DFT results

* Ba3 O9 Sn1 Ti2 (P4/mmm, No. 123): PBEsol+U electron effective mass m* 0.68 m_e
* Cs2 F4 I2 Pd1 (C2/m, No. 12), -1% uniaxial strain along [010]: GGA-PBE (remark: doubtful) electron effective mass m* 0.21 m_e
* Ga1 In1 O6 Sc2 (P-3m1, No. 164): GGA-PBEsol electron effective mass m* 0.28 m_e
* ordered Hf0.5Zr0.5S2 (P-3m1, No. 164), -2.4% uniaxial strain along [1-100]: GLLB-SC electron effective mass m* 0.58 m_e